Calculated properties

Crystal & Space group & System & Functional & Defect formation energy [eV] \\
\hline
Pr2Pd2In & P4/mbm & neutral Pd vacancy, Pd-rich & r²SCAN & 1.48 \\
AuLa$_2$OP$_2$ & C2/m & neutral vacancy on the P sublattice, P-rich chemical potentials, position 4i, (x, y, z) = (0.45, 0, 0.86) & r²SCAN & 1.80 \\